Calculated properties

V2Si [I4/mcm, no. 140] (lattice parameters set to Mo2Si values) was studied in LDA (VWN), where its density of states within about 0.2 eV of the Fermi level equals 1.210 states/eV per atom.

Within HSE06, LaIrAl5 [P4/mmm, no. 123] is found to have a density of states within about 0.2 eV of the Fermi level of 0.202 states/eV per atom.

Na2Ag2Al [Immm, no. 71] was studied in PBEsol, where its density of states within about 0.2 eV of the Fermi level equals 0.408 states/eV per atom, its shear modulus (Hill average) equals 13.17 GPa, its Young's modulus (Hill average) equals 35.00 GPa, its Poisson's ratio (Hill average) equals 0.329, its longitudinal speed of sound in a polycrystal equals 3.492 km/s and its transverse speed of sound in a polycrystal equals 1.763 km/s.

Within N12, Ga5N4As [I-4m2, no. 119] is found to have a density of states within about 0.2 eV of the Fermi level of 0.086 states/eV per atom.

CuAg [Fd-3m, no. 227] was studied in HSE06 (remark: doubtful), where its density of states within about 0.2 eV of the Fermi level equals 0.256 states/eV per atom.

Within rev-vdW-DF2, Al3NAs2 [Imm2, no. 44] is found to have a density of states within about 0.2 eV of the Fermi level of 0.026 states/eV per atom.

Within LDA, TaF2Cl2 [P2/c, no. 13] (under 4.5 GPa) is found to have a density of states within about 0.2 eV of the Fermi level of 0.441 states/eV per atom.

TiTaNbMo3 [Cmm2, no. 35] was studied in PBEsol, where its density of states within about 0.2 eV of the Fermi level equals 0.923 states/eV per atom, its shear modulus (Hill average) equals 70.54 GPa, its Young's modulus (Hill average) equals 191.0 GPa, its Drude plasma energy (mean over directions) equals 6.739 eV, its resistivity times mean free path, ρλ (mean over directions) equals 7.024 10⁻¹⁶ Ω m² and its Poisson's ratio (Hill average) equals 0.354.

Within optB88-vdW, Ti3Os [Immm, no. 71] is found to have a density of states within about 0.2 eV of the Fermi level of 1.140 states/eV per atom and a mean Fermi velocity of 2.691 10⁵ m/s.

AgGa2Ge [P4/mmm] (on the lattice of MgGa2Ge) was studied in PBEsol, where its density of states within about 0.2 eV of the Fermi level equals 0.361 states/eV per atom, its Drude plasma energy (mean over directions) equals 9.162 eV, its Drude plasma energy (in the basal plane) equals 9.023 eV, its Drude plasma energy (along c) equals 9.433 eV, its resistivity times mean free path, ρλ (mean over directions) equals 8.060 10⁻¹⁶ Ω m² and its resistivity times mean free path, ρλ (in the basal plane) equals 8.345 10⁻¹⁶ Ω m².

AgYScAl [F-43m, no. 216] was studied in HISS, where its density of states within about 0.2 eV of the Fermi level equals 0.436 states/eV per atom, its mean Fermi velocity equals 4.658 10⁵ m/s, its shear modulus (Hill average) equals 41.25 GPa, its Young's modulus (Hill average) equals 104.8 GPa, its elastic constant C11 equals 110.3 GPa and its elastic constant C12 equals 58.88 GPa.

Within HSE06, In3Sn [Pm-3m, no. 221] (remark: doubtful) is found to have a density of states within about 0.2 eV of the Fermi level of 0.353 states/eV per atom.

Within r²SCAN+rVV10, Hf2AlN MAX phase is found to have a density of states within about 0.2 eV of the Fermi level of 0.331 states/eV per atom.

Within r2SCAN, Ti3MoAl2 [P4/mmm, no. 123] (lattice parameters set to Ti3MoGa2 values) is found to have a density of states within about 0.2 eV of the Fermi level of 0.604 states/eV per atom, a Drude plasma energy (mean over directions) of 2.611 eV, a Drude plasma energy (in the basal plane) of 2.892 eV, a Drude plasma energy (along c) of 1.928 eV, a resistivity times mean free path, ρλ (mean over directions) of 20.53 10⁻¹⁶ Ω m² and a resistivity times mean free path, ρλ (in the basal plane) of 17.12 10⁻¹⁶ Ω m².

Within LDA, Mo2Si [I4/mcm] (+1.8% shear strain between [100] and [001]) is found to have a density of states within about 0.2 eV of the Fermi level of 0.790 states/eV per atom.

Within BEEF-vdW, WCu3 [Pmm2, no. 25] (lattice parameters set to WAl3 values) is found to have a density of states within about 0.2 eV of the Fermi level of 0.832 states/eV per atom and a mean Fermi velocity of 2.728 10⁵ m/s.